InBiSb2O8 in I-4 | GGA-PBEsol | atomic volume: 12.6 Å3/atom
trigonal Ga4NP3 in P3m1 | vdW-DF3-opt1 | atomic volume: 18.0 Å3/atom
orthorhombic La3Pd2Ni2Zn4 in Immm | GGA-PBE | atomic volume: 20.0 Å3/atom
tetragonal AuSnBi in I4mm | LDA | atomic volume: 23.9 Å3/atom